First-principles data

LAK on r²SCAN geometries predicts that an O atom (bonded to 1 In, 1 Ga and 1 Zn; 3.56 Å from the defect) at an O vacancy (charge 0; the missing O was bonded to 1 In and 3 Zn; nearest metals Zn at 1.6 Å, In at 1.7 Å, Zn at 1.8 Å, Zn at 2.8 Å and Zn at 3.3 Å) in amorphous InGaZnO$_4$ (remark: such values missed their lab check; a learned potential made the glass; includes a lasting rearrangement of the glass) has a ¹⁷O quadrupole coupling constant (C_Q) of -3.00 MHz.

ωB97X-D3(BJ) predicts that gaseous GaMeCl (name: chloro(methyl)gallium) has a ZPE correction of 0.991 eV, a minimum harmonic frequency ω$_{min}$ of 65 cm-1 and a highest ν$_{harm}$ of 3187 cm-1.

PBEsol ΔSCF on r²SCAN+rVV10 geometries gives a C atom (bonded to 2 H, C and Ru, and to Hf of the surface) of intact adsorbed (2,4-dimethylpentadienyl)(ethylcyclopentadienyl)ruthenium on hydroxylated monoclinic HfO2(-111), with 2.3 terminal OH and 2.3 bridging OH per nm² (coverage 0.76 per nm²) (remark: its lab check passed, but had no case like this) a C 1s BE (vs. E$_{vac}$ of the adsorbate-free surface, one-point calibration to experiment) of 288.97 eV.

B2GP-PLYP-D3(BJ)//ωB97X-D3(BJ) predicts that the dissociation of CFCl into CCl and F in the gas phase (remark: not checked against measurements) has a ΔE$_{diss}$(0 K) of 4.84 eV.

transition-state theory on optB88-vdW//r²SCAN+rVV10 predicts that the reaction Ru(tmm)(CO)3 → Ru(tmm)(CO)2* + CO (Ru(tmm)(CO)3 = tricarbonyl(trimethylenemethane)ruthenium) at a full inhibitor layer of aniline (bound by aniline + OH* → C6H6N* + H2O; 3.8 per nm²) on amorphous RuO$_2$ film on Ru(0001) bearing 3.8 OH/nm² (model of the native oxide on Ru) (A = 1.57 nm², P = 10 Pa) (remark: not checked against measurements; from a constrained structure, not a true saddle; its electronic state is in doubt; one patch of a glass that a learned potential made; with estimated vibrations) has a base-10 logarithm of the unimolecular rate constant from the adsorbed state in s⁻¹ at 250 °C of -26.1.

HSE06//r²SCAN+rVV10 gives 4H-SiC(0001), with one H on each top Si atom, after adsorbing 2.0 HCl per nm² (0.98 nm² surface cell) (remark: a rebuilt layer, which a real surface needn't reach; on the hexagonally stacked one of this polytype's two terraces; r2SCAN+rVV10 missed its lab check on level shifts) a HOMO level of the slab's upper half relative to vacuum of -7.03 eV and a conduction band minimum of the slab's upper half relative to vacuum of -3.35 eV.

HSE06 gives substitutional Cu on the Zn site complexed with a vacant Zn site in zinc monoxide (charge +1, spin 2, about C1 symmetry, nucleus: Cu with 4 O at 1.82 to 1.94 Å, part of the defect and with the most spin) (remark: transition-metal guests' couplings missed their lab check; the ground state is unsure; sensitive to the k-mesh; the orbital term is left out, and may be large) a ⁶³Cu anisotropic HFCC T with A∥ = A$_{iso}$ + 2T of -19.7 MHz.

DD-PBE0 on HSE06 geometries gives Cu at an interstitial site in corundum (aluminum(III) oxide) (charge +2, spin 1/2, about Ci symmetry, nucleus: Cu with 6 O at 1.93 to 2.06 Å and 2 Al at 2.25 Å, part of the defect and with the most spin) (remark: transition-metal guests' couplings missed their lab check; the orbital term is left out, and may be large) a ⁶³Cu anisotropic HFCC T with A∥ = A$_{iso}$ + 2T of -293 MHz.

PBEsol predicts that non-polar orthorhombic HfO$_2$ (space group Pbcn) co-doped with 12.5 cat.% Sc and 12.5 cat.% Ta (fully relaxed, single Hf$_{24}$Sc$_4$Ta$_4$O$_{64}$ SQS) (remark: not checked against measurements) has a calculated energy band gap (counting any defect levels) of 4.13 eV.

rev-vdW-DF2 gives NH$_2$NH* → NHNH* + H* on Ru(10$\bar{1}$5) a length of the breaking N-H bond in the transition state of 1.42 Å, a magnitude of the TS imaginary frequency with the slab atoms held fixed of 1253 cm-1, a net Bader charge of the adsorbate at the transition state of -0.52 e and a zero-point vibrational energy correction to the forward reaction barrier of -0.23 eV.

r²SCAN+rVV10 predicts that w-GaN:B with B at 4.17% of cation sites ((0001)-oriented film at -2% biaxial strain, single Ga$_{46}$B$_2$N$_{48}$ special quasirandom structure) has an average effective coordination number of Ga of 4.0, a d$_{mean}$(Ga), bond length of 1.922 Å, an average effective coordination number of B of 4.0, a d$_{mean}$(B), bond length of 1.637 Å, an average effective coordination number of N of 3.8 and a d$_{mean}$(N), bond length of 1.897 Å.

PBE0-D3(BJ) predicts that gaseous RuO2 has a molecular dipole of 1.71 D, an ε$_{HOMO}$ of -7.86 eV, a calculated HOMO–LUMO gap of 3.71 eV, a ZPE of 13.2 kJ mol⁻¹, a S⦵(298 K) of 265 J/(mol K) and a harmonic wavenumber of the strongest infrared band of 982 cm-1.

HSE06 + one-dimensional multiphonon theory gives Ga on Hf's site in HfZrO4 [Pc] (net spin 0 μB at charge -1 and 1 μB at charge -2) (remark: one charge is never the lowest (negative U); from an extrapolated curve; such values missed their lab check badly, and real capture can be far faster) a direct MPE electron capture cross section at room temperature (initial charge -1) of 1.2e-20 cm², a direct MPE electron capture cross section at 150 K (initial charge -1) of 9e-24 cm², a direct MPE electron capture cross section at 450 K (initial charge -1) of 2.5e-19 cm², a direct multiphonon electron capture coefficient at room temperature for the defect in charge state -1 of 1e-13 cm³/s and an E$_σ$ for electron capture near 300 K, initial charge state q = -1 of 0.22 eV.

r²SCAN gives w-AlN:Sc with Sc at 33.3% of cation sites ((0001)-oriented film at -3% biaxial strain, single Al$_{32}$Sc$_{16}$N$_{48}$ special quasirandom structure) (remark: not checked against measurements) a v$_L$ along c at constant D of 9.55 km s⁻¹.

r²SCAN+rVV10 predicts that an isolated Mo adatom on the bare TaC(100) surface has an adatom–C bond length (shortest) at the lowest-barrier diffusion transition state of 1.99 Å, a perpendicular height at the transition state for the most favourable hop, referenced to the clean surface's highest atom of 1.74 Å, a net Bader charge at the saddle point of the lowest-energy hopping path of 0.22 e and a size of the adatom's Hirshfeld spin moment at the activated state of the easiest hop of 1.51 μ_B.

HSE06 gives a substitutional Ru dopant in diamond (carbon) (μ$_{tot}$(q = 0) = 0 μB, μ$_{tot}$(q = -1) = 1 μB) (remark: such values missed their lab check) a Franck–Condon shift d$_{FC}$ in charge state 0, from the geometry of charge state -1 of 0.35 eV, a mean number of phonons emitted (Huang–Rhys factor) on relaxing in charge state 0 from the charge -1 geometry of 10, an effective phonon frequency ħΩ for charge state 0 in the 0/-1 configuration coordinate diagram of 35 meV, a Franck–Condon shift d$_{FC}$ in charge state -1, from the geometry of charge state 0 of 0.28 eV, a mean number of phonons emitted (Huang–Rhys factor) on relaxing in charge state -1 from the charge 0 geometry of 8.9 and an effective phonon frequency ħΩ for charge state -1 in the 0/-1 configuration coordinate diagram of 31 meV.